First-principles data

Task: estimate the r²SCAN result for Pb2SiGe2 (#8) (-2% [100] uniaxial strain).
Answer: longest distance from Ge to its first shell of neighbours 2.755 Å and mean transverse strain 0.509 %

Q: What does r²SCAN give for NiYGe2 (#63) (biaxially strained by +3% in the (010) plane)?
A: The longest distance from Ge to its first shell of neighbours is 2.505 Å and the strain normal to the (010) plane is -3.150 %.